rhombohedral RbPrSe₂ (101̄4) grown on cubic Si (110) by r2SCAN+rVV10 with HSE06 band edges (remark: 4f levels left out) → valence offset (film less substrate) -1.01 eV, conduction offset (film less substrate) 0.390 eV
orthorhombic BaSiO₃ (001) covered by hexagonal Mg (0001) by r2SCAN+rVV10 → shortest distance across 2.00 Å, interface dipole 2.21 eV
Tl (0001) on an Al₂O₃ (0001) (corundum type) substrate by r2SCAN+rVV10 (remark: this method failed a lab check: a work of adhesion's change between two substrates) → work of separation 0.620 J/m², work of adhesion (at most twice the metal's surface energy) 0.623 J/m², contact angle 70.9 degrees
trigonal PtSe₂ (0001)/orthorhombic antiperovskite Ca₃AsN (110) stack by r2SCAN+rVV10 with HSE06 band edges (remark: this method failed a lab check: a barrier's change between two metals on one substrate) → electron barrier 1.55 eV, hole barrier 0.0780 eV